DFT results

## Si_Ga substitutional defect near the Si3N4/Al0.25Ga0.75N interface, polar-face model, 1.5 Å into the Al0.25Ga0.75N from interface 2, the N face, (000-1), of Al0.25Ga0.75N against Si3N4, at a site bonded to 4 N
HSE results
remark: one site in one model
net magnetic moment (spin only) in charge state +1: 0.00 μ_B
shortest bond length of the Si atom, to N, charge state +1: 1.694 angstrom
intrinsic atomic orbital (IAO) partial charge of Si in charge state +1: 1.44 e

## Al7InN8 (Cm, No. 8), Sr at the In position, an ordered alloy
HSE results
remark: a charge may not be stable; a further charge may be stable; not checked against measurements
most positive stable charge: 1 e

## Ru(0001) surface with a 1/4 ML p(2×2) oxygen adlayer in hcp hollow sites, F atom (bonded to C, and to Ru of the surface) of intact adsorbed CH3F, coverage 0.99 per nm²
r²SCAN ΔSCF on r²SCAN+rVV10 geometries results
remark: not checked against measurements
F 1s binding energy shift relative to F bonded to C in gas-phase CH3F (work function of the adsorbate-free surface added): -1.10 eV
F 1s BE shift, initial-state part (adsorbate-free surface WF added, reference: F bonded to C in gas-phase CH3F): 1.99 eV
electronic relaxation part of the work-function-corrected fluorine 1s XPS shift vs. F attached to C in CH3F vapour (Φ of the adsorbate-free surface added): -3.09 eV

## gaseous Co(vtms)(CO)2(NO), name: dicarbonyl(nitrosyl)(vinyltrimethylsilane)cobalt
r²SCAN-D4//ωB97X-D3(BJ) results
remark: not checked against measurements; the double hybrid and the other functionals disagree
VEA: 0.64 eV

## m-hafnia, defect pair of S at the O position and Lu at the Hf position, charge -1, on the O site with 3 Hf at 2.04 to 2.14 Å
r²SCAN results
O Bader charge (one atom, 3.0 Å from the defect center): -1.29 e
O Bader charge (one atom, 3.3 Å from the defect center): -1.36 e
O Bader charge (one atom, 3.4 Å from the defect center): -1.37 e
avg. Bader charge (2 O sites, 3.5 Å from defect center): -1.35 e
Bader charge on a single O atom at 3.9 Å from the defect centre, the lower of 2 distinct values there: -1.36 e
q_Bader(O) for one atom 3.9 Å from the defect center (higher of 2 distinct values at this distance): -1.30 e

## a-SiO2 terminated by OH at an areal density of 4.1 nm⁻², band of the bend of OH bonded to Hf and Si (the lower in wavenumber of 2 such; one mode per cell) at the reacting site before the step (O)2HfCl2* + H2O → (O)2HfCl(OH)* + HCl (earlier: HfCl4 binds at O-H and loses Cl as HCl, then the grafted group loses Cl as HCl to another O-H), 1.5 nm² cell
r²SCAN+rVV10 results
remark: not checked against measurements; one small patch, and a learned potential made the glass; less sure, as it couples to atoms that were held
infrared intensity per cell for polarization perpendicular to the surface: 14 km/mol

## hydroxylated monoclinic ZrO2 (-111) facet with 4.5 μ-OH groups per nm², O atom (bonded to 2 H, and to Zr of the surface; donating an H bond to O) of intact adsorbed H2O, coverage 0.75 per nm²
r²SCAN on r²SCAN+rVV10 geometries results
remark: a bond of the surface opens
O Bader charge (ground state): -1.32 e
Bader charge of O with the core hole (hole charge included): -0.98 e
screening electrons gained by the adsorbate with the core hole (Bader count, which overstates charge transfer): 0.24

## rhombohedral perovskite LAO, Mg at the Al position
HSE results
remark: r2SCAN misplaces the host's 4f levels; a lower state may be missing; a charge may not be stable; the carriers may be the host's own; the host's gap may be too narrow; not checked against measurements
ε(+/0) − Ev: 0.35 eV
Ec − ε(+/0): 5.13 eV

## amorphous Ga-Zn oxide (Ga:Zn = 1:5), O atom (bonded to 4 Zn; 2.62 Å from the defect) at interstitial H (charge -1; as H on metal; nearest metals Zn at 1.6 Å, Zn at 1.7 Å, Zn at 3.1 Å, Zn at 3.5 Å and Ga at 3.5 Å)
r²SCAN results
remark: not checked against measurements; a learned potential made the glass; usually not the lowest form at this charge; includes a lasting rearrangement of the glass; without the cell's charged background, about 0.2 eV higher per unit of positive charge; with the core hole its sign may differ
O 1s XPS binding energy shift (initial-state approximation) referenced to the mean of all O sites in the defect-free film: 0.04 eV
change in the atom's initial-state O 1s binding energy on introducing the defect: -0.25 eV

## MFM capacitor at V = 0 (film: Pca21 Hf0.5Zr0.5O2 (001), both electrodes: W (110)), 8 cation planes thick, ordered alloy, bcc W strained to fit the film, abrupt single-domain model, polarization counted from cubic fluorite, with Hf in place of all the outermost cations at its top interface, polarized away from the top interface, at the interface that the polarization points away from
r²SCAN+rVV10 results
remark: not checked against measurements
interlayer spacing between the last cation layer of the film and the first electrode layer: 2.79 angstrom
rumpling of the electrode's first atomic plane: 0.25 angstrom
Bader charge summed over the near half of the electrode, per interface area: 3.23 e/nm²
avg. Bader charge, outermost film O: -1.25 e
height of the film's outermost O atom relative to its last cation plane: 1.49 angstrom

## SiMe3Cl adsorbed on bare diamond(100), with symmetric dimers (2×1), coverage 0.99 per nm², intact
rev-vdW-DF2//r²SCAN+rVV10 results
remark: the same calculation in r2SCAN+rVV10 missed its lab check; at best metastable, as a reacted form is lower in r2SCAN+rVV10
adsorption energy E_ads (negative = exothermic): -0.42 eV

## α-aluminum oxide (R-3c, No. 167), defect pair of Cu at an interstitial site and N at the O position, charge -1, spin 1/2, about C1 symmetry, nucleus: Cu with 1 N at 1.93 Å, 3 O at 2.01 to 2.29 Å and 2 Al at 2.12 to 2.25 Å, part of the defect, 2.12 Å from the atom with the most spin
HSE results
remark: not checked against measurements; this charge is never the stable one
copper-63 quadrupolar coupling constant: 55.1 MHz
asymmetry parameter η: 0.37

## amorphous Ga2O3, O atom (bonded to 3 Ga; 2.70 Å from the defect) at an O vacancy with one H 2.9 Å away (charge -1; as H on metal; the missing O was bonded to 3 Ga; the metals nearest to the vacant site are Ga at 1.3 Å, Ga at 1.6 Å, Ga at 2.6 Å, Ga at 3.5 Å and Ga at 3.5 Å)
HSE06 on r²SCAN geometries results
remark: such values missed their lab check; a learned potential made the glass; metals trap two of the electrons
¹⁷O quadrupole coupling constant (C_Q): 5.25 MHz

## amorphous phase of In-Ga-Zn-O with 1:1:2 cation stoichiometry, In atom (bonded to 5 O at 2.07 to 2.20 Å), defect-free, quenched sample 7
LAK on r²SCAN geometries results
remark: such values missed their lab check, which had only other elements; a learned potential made the glass
QCC C_Q for In-115: 126 MHz

## [Ce(C7H4O3)(H2O)6]⁺(aq), square antiprismatic, doublet, ligand bound by 1 carboxyl O and 1 phenolic O; ligand, in any protonation state: salicylate
B3LYP-D4/C-PCM with no outer waters results
phenolic O–Ce bond distance: 2.294 angstrom
distance from the Ce center to the coordinated carboxyl oxygen: 2.365 angstrom
shortest Ce–O(water) distance: 2.604 angstrom
longest Ce–O(H2O) bond: 2.664 angstrom

## a free-standing (100) film of 6 cation layers cut from polar orthorhombic (Pca21) ZrO2, polar axis c, 1×2 cell, bare, doped with 2 In for Zr and 1 O vacancy per 51 Å² cell, dopants in the second cation layer
PBEsol on r²SCAN+rVV10 geometries results
remark: the same calculation in r2SCAN+rVV10 missed its lab check; the doped film is only metastable with the dopants in the middle; includes a rearrangement of a face with the dopants in the middle
E(In at site) − E(In at mid-film), negative if favorable: -0.175 eV per In